First-principles data

An O atom (bonded to 1 In, 1 Ga and 2 Zn at 1.80 to 2.29 Å) in a-InGaZnO<sub>4</sub> at a low density of 5.53 g/cm³ (defect-free quenched configuration #1) was studied in LAK on r2SCAN geometries (remark: such values missed their lab check; a learned potential made the glass; the sign means little, as η is near 1), where its oxygen-17 quadrupolar coupling C_Q equals 2.15 MHz.
An O atom (bonded to 2 In and 1 Ga; 3.98 Å from the defect) at an O vacancy holding one H (charge -1; as H on metal; the missing O was bonded to 2 In and 1 Ga; nearest metals In at 1.7 Å, In at 1.8 Å, In at 2.1 Å, In at 3.0 Å and In at 3.6 Å) in amorphous In-Ga-Zn oxide (In:Ga:Zn = 4:1:1) was studied in LAK on r2SCAN geometries (remark: such values missed their lab check; a learned potential made the glass; it may ionize in a larger cell; metals trap two of the electrons, and in HSE06 such forms are almost never as stable as charge +1), where its oxygen-17 quadrupolar coupling C_Q equals 4.55 MHz.